formula  symmetry  system  functional  density of states within about 0.2 eV of the Fermi level [states/eV per atom]
Ir3Zn2  R-3m  (10-11) surface, 9.4 Å film  SOGGA  0.918
Ca2Bi3  C2/m, no. 12  (110) slab, slab thickness = 12.0 Å  r2SCAN+SOC  0.484